## B diffusion along the coincidence interface of Rh(111) with bcc Ta(110), 6:5 lattice match, 19.5° rotation, strains of -0.4% and -2.4% in Ta
DFT-r2SCAN results
remark: this method missed its lab check; an idealized interface
energy of the substitutional B above the most stable state of B there: 0.87 eV
energy of the interstitial B above the most stable state of B there: 0.00 eV